DFT results

| Compound | Space group | System | Method | Result | observed |
|---|---|---|---|---|---|
| CuBi2S3F | P21/m | +2% uniaxial strain along [010], other dimensions held | DFT-PBEsol | mean NN distance 2.441 Å; shortest S nearest-neighbour distance 2.310 Å; largest S–ligand distance in the first coordination shell 2.900 Å | - |
| Al5P2As2Sb | C2 | - | GFN1-xTB (tight binding) | lowest zone-center optical phonon frequency (negative if imaginary) 75.58 cm^-1 | - |
| intermetallic Ca5Au4Mg | P4/mmm | uniaxially strained by -1.2% along [001] | r²SCAN+D3(BJ) | electronic density of states near the Fermi level (within about 0.2 eV) 0.645 states/eV per atom | - |
| KNaCu2S2 (potassium sodium copper sulfide) | Pnnm | - | PET-OMat-S (machine-learned potential) | v_t (polycrystal) 2.697 km s⁻¹; elastic-constant Debye temperature T_D 327.6 K | - |
| CuAgSi4Sb6 | Cm | - | DFT-PBEsol | mean atomic volume 27.0 Å³ per atom | - |
| intermetallic Ca3Ag2Ga | P4/mmm | +2% biaxial strain parallel to (100) | HISS | mean atomic volume 26.8 Å³ per atom | - |
| MgLa2CoC (magnesium lanthanum cobalt carbide) | P4/mmm | - | MACE-MPA-0 (machine-learned potential) | ΔH_f -0.15 eV atom⁻¹ | - |
| RuPt3Al4 | P4/mmm | - | DFT (LDA) | electronic density of states near the Fermi level (within about 0.2 eV) 0.264 states/eV per atom | - |
| CBr3F3Ge | C2/m | - | HSEsol | CBM effective mass 1.80 mₑ | - |
| intermetallic CaZn2Ga | R-3m | using the CaCu2Ga cell parameters | PET-OMAD-S (machine-learned potential) | elastic modulus C44 30.51 GPa; polycrystalline Poisson's ratio ν (Hill average) 0.269; longitudinal wave velocity of the polycrystalline aggregate 4.595 km s⁻¹; v_t (polycrystal) 2.584 km s⁻¹; elastic-constant Debye temperature T_D 324.1 K | - |
| Ca4Au2Se (calcium gold selenide) | P2_1/m | - | DFT-PBEsol | mean atomic volume 28.5 Å³ per atom | - |
| MnAlGe (manganese aluminum germanide) | Pmmn | moments aligned ↑↑↓↓ | DFT-PBEsol | electronic density of states near the Fermi level (within about 0.4 eV) 0.562 states/eV per atom; largest atomic spin magnetic moment 1.859 μB | MnAlGe (Cu2Sb type, P4/nmm): ordered moment = 1.7 μB (for Mn, M(I) site) |